Simulation summary

Formula & Space group & Theory & Result \\
\hline
Co5ZnGa4 & P4/mmm & DFT-r2SCAN & distance between the nearest cobalt and gallium atoms 2.44 Å; distance between the nearest cobalt and zinc atoms 2.50 Å \\
TiNi12Ge3 & P4/mmm & DFT-r2SCAN & dNN(Ni–Ni) 2.49 Å; distance between the nearest nickel and germanium atoms 2.50 Å; distance between the nearest titanium and nickel atoms 2.51 Å \\
Na2PdCr2O8 & P-1 & DFT-r2SCAN & distance between the nearest chromium and oxygen atoms 1.61 Å; distance between the nearest palladium and oxygen atoms 1.97 Å; distance between the nearest sodium and oxygen atoms 2.35 Å \\
KPb2NpBr8 & P2/m & r²SCAN+U & distance between the nearest neptunium and bromine atoms 2.90 Å; distance between the nearest lead and bromine atoms 2.95 Å; distance between the nearest potassium and bromine atoms 3.22 Å \\
Rb3ScSb2Se6 & C2/m & r²SCAN+rVV10 & distance between the nearest scandium and selenium atoms 2.75 Å; distance between the nearest antimony and selenium atoms 2.88 Å; distance between the nearest rubidium and selenium atoms 3.36 Å \\
Yb3B5O12 & Pmna & DFT-r2SCAN & distance between the nearest boron and oxygen atoms 1.40 Å; distance between the nearest ytterbium and oxygen atoms 2.16 Å \\
Ac4Si2Cl3 & P-3m1 & r²SCAN+rVV10 & distance between the nearest actinium and chlorine atoms 3.07 Å; distance between the nearest actinium and silicon atoms 3.11 Å \\
P2NHF4 & P21/c & r²SCAN+rVV10 & distance between the nearest nitrogen and hydrogen atoms 1.02 Å; distance between the nearest phosphorus and fluorine atoms 1.59 Å \\
Ba2MgAu3In4 & P-4m2 & DFT-r2SCAN & distance between the nearest gold and indium atoms 2.79 Å; distance between the nearest magnesium and indium atoms 2.86 Å; distance between the nearest barium and gold atoms 3.63 Å \\
Ac3WO7 & Cmcm & r²SCAN+U & distance between the nearest tungsten and oxygen atoms 1.98 Å; distance between the nearest actinium and oxygen atoms 2.41 Å \\
Cu2Fe3Sn(PO4)6 & P1 & r²SCAN+U & distance between the nearest phosphorus and oxygen atoms 1.51 Å; distance between the nearest iron and oxygen atoms 1.90 Å; distance between the nearest tin and oxygen atoms 1.98 Å; distance between the nearest copper and oxygen atoms 1.99 Å \\
BaScGa2 & P4/mmm & DFT-r2SCAN & dNN(Ga–Ga) 2.74 Å; distance between the nearest scandium and gallium atoms 2.92 Å; distance between the nearest barium and gallium atoms 3.52 Å \\